Calculated properties

1. a-InGaZnO₄ (low density, 4.75 g/cc), O atom (bonded to 2 In and 2 Zn; 3.89 Å from the defect) at interstitial H (charge -1; as a hydroxyl; nearest metals Zn at 2.5 Å, In at 2.6 Å, Zn at 2.6 Å, In at 3.0 Å and Zn at 3.0 Å): r²SCAN (remark: such values missed their lab check; a learned potential made the glass; it may ionize in a larger cell; metals trap two of the electrons, and in HSE06 such forms are almost never as stable as charge +1) quadrupole coupling C_Q of ¹⁷O -2.26 MHz, field-gradient asymmetry η 0.72
2. gas-phase dissociation GaMe(OSiMe3) → GaMe + OSiMe3: B2GP-PLYP-D3(BJ)//ωB97X-D3(BJ) (remark: not checked against measurements) bond dissociation energy at 0 K 3.24 eV
3. adsorbate-free W(110) paired with AlN(0001) bearing one NH₂ or NH₃ on each surface Al atom in a 3:1 ratio, initial uptake of tetrakis(dimethylamido)hafnium after the inhibitor (dimethylamino)trimethylsilane (100 Pa; a layer with a one-molecule gap in each cell wherever it stays), precursor pressure of 10 Pa: transition-state theory on r2SCAN+rVV10 (no better than guessing on published processes) (remark: this method missed its lab check on sticking probabilities; first steps on ideal surfaces, not a film's selectivity; this approach missed its lab check on selectivity; uptake on W(110) may be too high) log10 of the uptake rate on W(110) over that on AlN (150 °C) 8.2, log10 of the uptake rate on W(110) over that on AlN (250 °C) 8.2, log10 of the uptake rate on W(110) over that on AlN (350 °C) 8.2
4. MeNH2 adsorbed on α-cristobalite SiO2(101) with 4.9 single silanols per nm², coverage 0.61 per nm², intact: ωB97M-V//r2SCAN+rVV10 (remark: the same calculation in r2SCAN+rVV10 missed its lab check) adsorption energy (negative if bound) -0.79 eV
5. MoF₆ + Si → MoF₅ + SiF reaction with all species adsorbed on Mo(110): harmonic transition-state theory on rev-vdW-DF2 (remark: this method missed its lab check on barriers; an adsorbed state has a lower form, perhaps behind a barrier; only an estimate, as no saddle converged; further bonds break past the saddle) log10 of the forward rate constant in s⁻¹ (200 °C, per site at unit coverages) 6.6, log10 of the forward rate constant in s⁻¹ (300 °C, per site at unit coverages) 7.8, log10 of the forward rate constant in s⁻¹ (400 °C, per site at unit coverages) 8.6
6. a-Al₂O₃ (7.2 OH/nm²), reaction O-H* + Ru(C6H6)(chd) → O-Ru(chd)(C6H6·H)* (Ru(C6H6)(chd) = (benzene)(1,3-cyclohexadiene)ruthenium), 1.11 nm² supercell: optB88-vdW//r2SCAN+rVV10 (remark: r2SCAN+rVV10 missed its lab check on barriers; a lower path may exist; includes a surface proton's move; one patch of a glass that a learned potential made; the slab has a lower form) activation barrier (from the adsorbed state) 1.90 eV
7. bare Ru(0001), reaction HfCp2Cl2 → Hf(C5H5)2Cl* + Cl* (HfCp2Cl2 = dichlorobis(cyclopentadienyl)hafnium) at a full inhibitor layer of (dimethylamino)trimethylsilane (bound by SiMe3(NMe2) → SiC5H14N* + ½ H2; 1.9 per nm²), less one molecule per cell,, 1.57 nm² cell: rev-vdW-DF2//r2SCAN+rVV10 (remark: not checked against measurements) reaction energy (from the separated reactants to the adsorbed products) -1.39 eV
8. gas-phase reaction Ta(NEt)(NH2)3 → Ta(NEt)(NH2)2 + NH2: a collision-limit estimate on ωB97M-V//PBE0-D3(BJ) (remark: not checked against measurements) log10 of an upper bound on the high-pressure rate constant in s⁻¹ (200 °C) -28.8, log10 of an upper bound on the high-pressure rate constant in s⁻¹ (300 °C) -20.7, log10 of an upper bound on the high-pressure rate constant in s⁻¹ (400 °C) -15.0
9. TiN(111) with a mixed O/OH termination (O:OH = 2:1) filling all sites of the next N layer, Ga atom (bonded to 3 C, and to O of the surface) of intact adsorbed GaEt3, surface concentration Γ = 1.08 nm⁻²: r2SCAN ΔSCF on r2SCAN+rVV10 geometries (remark: not checked against measurements; an idealized termination) initial-state part of the Ga 2p3/2 shift (relative to Ga bonded to 3 C in gaseous GaEt3, after adding the adsorbate-free surface's work function) -1.12 eV
10. a-In–Ga–Zn–O with cation ratio In:Ga:Zn = 5:1:6, O atom (bonded to 2 In and 1 Zn; to 2 In and 2 Zn without the defect; 2.43 Å from the defect) at an O vacancy holding one H (charge +1; as H on metal; the missing O was bonded to 4 In; nearest metals In at 1.9 Å, In at 2.3 Å, In at 2.3 Å, In at 2.4 Å and In at 3.8 Å): r²SCAN (remark: such values missed their lab check; a learned potential made the glass) quadrupole coupling C_Q of ¹⁷O 4.78 MHz, field-gradient asymmetry η 0.22
11. AuCu3-type ScPd₃, orientation-averaged, single crystal, diffuse surface scattering (p = 0): r2SCAN+SOC + a Boltzmann size-effect model (remark: not checked against measurements; its bulk resistivity comes from a calculation that missed its lab check) thin-film resistivity at 295 K (5 nm thick) 26.5 μΩ cm, thin-film resistivity at 295 K (10 nm thick) 19.7 μΩ cm, thin-film resistivity at 295 K (20 nm thick) 15.8 μΩ cm, thin-film resistivity at 295 K (50 nm thick) 13.4 μΩ cm
12. silicon, Hᵢ–Cᵢ complex, charge +1, atom: C with 1 H at 1.10 Å and 3 Si at 1.80 to 1.92 Å, part of the defect: r2SCAN ΔSCF (remark: such values missed their lab check; one k-point can split like atoms by about 0.3 eV) core-level C 1s binding-energy shift (relative to C on Si's site at charge 0) -0.46 eV, initial-state part of the C 1s shift (relative to C on Si's site at charge 0) -0.90 eV, final-state (screening) part of the C 1s shift (relative to C on Si's site at charge 0) 0.44 eV
13. amorphous Ga₂O₃, O atom (neighbours Ga at 1.85 Å (which has 4 O), Ga at 1.88 Å (4 O), Ga at 2.08 Å (5 O); 2.62 Å from the defect) at an O vacancy holding one H (charge 0; as H on metal; the missing O was bonded to 3 Ga; nearest metals Ga at 1.7 Å, Ga at 1.8 Å, Ga at 2.1 Å, Ga at 3.4 Å and Ga at 3.4 Å): LAK on r2SCAN geometries (remark: a learned potential made the glass; this form is never the stable one in HSE06) net s spin on the atom (in its PAW sphere) 0.003 electrons, net p spin on the atom (in its PAW sphere) 0.032 electrons
14. gas-phase reaction ZrCl3(NHiPr) → ZrCl3 + NHiPr: r2SCAN-D4//PBE0-D3(BJ) (remark: not checked against measurements) bond dissociation enthalpy at 298 K 387.2 kJ/mol
15. fcc Cu(111)-(1×1)-O surface (one adatom per cell), smallest surface unit cell: r2SCAN + Boltzmann transport (remark: this method missed its lab check; the layer's order was imposed; the layer has no moiré or disorder to scatter from) diffuseness 1 - p of electron scattering (share of drift momentum lost, 0 if specular) 0.198, added resistivity times thickness per surface of a thick film 2.31 μΩ cm nm
16. cubic ordered In₀.₇₅Al₀.₂₅As (P-43m), Moᵢ defect, chemically ordered alloy: HSE (remark: a lower state may be missing; a charge may not be stable; a further charge may be stable; this method missed its lab check) highest stable charge 3 e
17. polar orthorhombic (Pca21) ZrO2 with In on 6.25% of the cation sites and compensating vacancies on 1.56% of the O sites, stress-free, one quasi-random Zr30In2O63 cell: r2SCAN+rVV10 effective coordination number of In 6.2, mean bond length of In 2.186 Å, effective coordination number of Zr 6.7, mean bond length of Zr 2.144 Å, effective coordination number of O 3.4, mean bond length of O 2.145 Å
18. Mg-doped layered hexagonal ZnO (66.7% of cation sites, layers held flat), on a wurtzite-phase (0001) template at 0% epitaxial strain, single quasirandom Mg₃₂Zn₁₆O₄₈ supercell: r²SCAN (remark: not checked against measurements) lattice constant a 3.263 Å, lattice constant c 4.515 Å
19. gas-phase dissociative ionization e⁻ + PMe2(SMe) → PMe(SMe)⁺ + CH3 + 2 e⁻: r2SCAN-D4//ωB97X-D3(BJ) (remark: not checked against measurements) thermochemical threshold energy at 0 K 9.76 eV
20. Te substitutional at the Mo site of freestanding single-layer 2H-MoTe₂: HSE highest stable charge 1 e, lowest stable charge -1 e
21. aqueous oxidation of the Si-Si bond of SiH2-SiH2 in the ring SiH2(SiH2)3 (a cluster model of amorphous silicon) by peracetic acid, extra explicit H2O: 3, etchant: 1 mol/L, reaction type: multistep oxidation: r2SCAN-D4/SMD//B3LYP-D4 (remark: this method missed its lab check; the change with temperature is unreliable) log10 of the Eyring rate per bond in s⁻¹ (80 °C, 1 mol/L of etchant) 1.7
22. Me-amd* + SiH* formation from SiHN(C(CH₃)(NCH₃))(CH₃)* on (111)-oriented, Ni/Si-terminated NiSi, Me-amd: N,N'-dimethylacetamidinate: harmonic transition-state theory on rev-vdW-DF2 (remark: this method missed its lab check on barriers; the saddle has no imaginary mode on a rigid slab) log10 of the backward rate constant in s⁻¹ (300 °C, per site at unit coverages) 4.3
23. zinc-blende SiC (3C, F-43m) containing 7.6×10²⁰ As atoms/cm³ in place of 1.56% of the C atoms, without spin-orbit coupling, periodic arrangement of neutral dopant atoms, undoped bulk r2SCAN cell dimensions: LAK on r2SCAN geometries (remark: not checked against measurements) shift of the valence band edge on doping (aligned at the host's cores) 0.028 eV, spectral weight kept by the valence band edge 94 %, share of the valence band edge on As 4.4 %, shift of the conduction band edge on doping (aligned at the host's cores) -0.090 eV, spectral weight kept by the conduction band edge 99 %, share of the conduction band edge on As 1.4 %
24. reaction Me-amd* + HI* → HMe-amd* + I* on Rh(111), HMe-amd: N,N'-dimethylacetamidine, Me-amd: N,N'-dimethylacetamidinate: harmonic transition-state theory on r2SCAN+rVV10//rev-vdW-DF2 (remark: the same calculation in rev-vdW-DF2 missed its lab check on barriers; the slab's lower magnetic state isn't used) log10 of the forward rate constant in s⁻¹ (200 °C, per site at unit coverages) 10.3, log10 of the forward rate constant in s⁻¹ (300 °C, per site at unit coverages) 10.5, log10 of the forward rate constant in s⁻¹ (400 °C, per site at unit coverages) 10.7, log10 of the backward rate constant in s⁻¹ (300 °C, per site at unit coverages) -4.5
25. O-vacancy defect near the interface of an amorphous Al₂O₃ film on amorphous InGa₃Zn₂O₈, site in the amorphous InGa₃Zn₂O₈ film, 2.8 Å off interface 2, bonds to 3 gallium and 1 zinc: HISS (remark: one site in one model; a lower structure may be missing; the same calculation in HSE06 missed its lab check) effective correlation energy U (charge +1) -2.01 eV
26. Ti(cyclo[CCHCHCHCH]) adsorbed on Si-terminated TiSi(210) (axes b < c < a): r2SCAN+rVV10//rev-vdW-DF2 (remark: the same calculation in rev-vdW-DF2 missed its lab check) formation energy (against Ti(s), CH4(g) and H2(g)) 5.34 eV
27. tetragonal (P42/nmc) Hf0.5Zr0.5O2 with Ba on 3.12% of the cation sites and compensating vacancies on 1.56% of the O sites, stress-free, one quasi-random Zr16Hf15BaO63 cell: LDA (remark: the same calculation in r2SCAN+rVV10 missed its lab check; the tetragonal cell is distorted, and is tetragonal only on average) mean static permittivity (at fixed strain) 30.1, lowest principal static permittivity (at fixed strain) 25.8, middle principal static permittivity (at fixed strain) 31.8, highest principal static permittivity (at fixed strain) 32.5
28. Ta-terminated rock-salt TaN(111) barrier layer of 15 atomic planes between fcc Cu(111) leads, stack listed bottom to top, 13:9:13 surface unit cells, maximum strain 1.5%, twist between close-packed rows of successive crystals 14° then 14°, leads twinned: r²SCAN (remark: an idealized interface) interlayer spacing (between the lower Cu and the TaN) 2.11 Å, shortest Cu-N distance (between the lower Cu and the TaN) 3.30 Å, shortest Cu-Ta distance (between the lower Cu and the TaN) 2.55 Å
29. aqueous cleavage of the Sn-O bond of Sn(OH)3-OIn(OH)2(H2O) (a cluster model of an oxide of In, Ga, Zn or Sn, such as IGZO or ITO) by HCl, reactants plus 3 explicit H2O, preformed etchant complex conc. 1 M, incoming group attaches to the metal first: ωB97M-V/C-PCM//B3LYP-D4 (remark: this method missed its lab check; the metal has fewer neighbors than in many solids, so may react far more easily than its film; the metal may hold too few waters; ωB97M-V's barriers on metals are below measured ones; forms with a further bridge, which can be much lower, were left out) Gibbs energy barrier at 25 °C (largest rise from the reactants or any minimum reached first) 75.3 kJ/mol, log10 of the Eyring rate per bond in s⁻¹ (25 °C, 1 mol/L of preassociated etchant) -0.4
30. gas-phase reaction SiH3(NsBu2) + NH3 → SiH2(NH2)(NsBu2) + H2: PBE0-D3(BJ) reaction enthalpy at 298 K -48.8 kJ/mol, reaction entropy at 298 K and 1 bar -45 J/(mol K)
31. gaseous LuI3, name: lutetium triiodide: r2SCAN-D4//ωB97X-D3(BJ) (remark: not checked against measurements; probably a little low, as the bonds to iodine come out too short) vertical electron affinity 1.68 eV, anion vertical detachment energy 1.87 eV
32. perovskite-type SrTiO₃, (001) film coherently strained by -2% in plane, I4cm, pseudocubic frame with a ≤ b, monodomain at 0 K and fixed strain: GGA-PBEsol (remark: the same calculation in r2SCAN+rVV10 missed its lab check; the cell is polar, so this may be a frozen ferroelectric's response; r2SCAN+rVV10 missed a lab check of how strain shifts anatase's soft mode; omits the quantum motion that keeps real SrTiO3 non-polar) polarization induced by 1 MV/cm (normal to the film, in the softer sense) 6.02 μC/cm², energy density stored at 1 MV/cm (normal to the film, in the softer sense) 3.30 J/cm³